Computed values

Formula  Space group  Theory  Total magnetic moment per atom [Bohr magnetons per atom]
La2CrO2Br4  P-1, #2  r2SCAN+U  0.00
KNiBr3  P63/mmc  r2SCAN+rVV10  0.00
Mn2O3(OH)  Pmc2_1, #26  r2SCAN+U  0.00
Mn2CrF6  P42/mnm  r2SCAN+U  0.00
anti-CdI2-type ditungsten carbide  -  DFT (r2SCAN)  0.00
RbPbBiF6  P3  DFT (r2SCAN)  0.00
YPtP  P63/mmc  hybrid DFT (HSE06)  0.00
Ce5Ir13  R-3m, #166  DFT (PBE)  0.00